Calculated properties

formula & system & method & remark & C_Q(¹¹⁵In) [MHz] \\
\hline
amorphous In-Ga-O with In:Ga = 3:1 & In atom (bonded to 5 O at 2.04 to 2.31 Å), pristine, quenched model 7 & HSE06 on r²SCAN geometries & such values missed their lab check, which had only other elements; a learned potential made the glass; the sign means little, as η is near 1 & -163 \\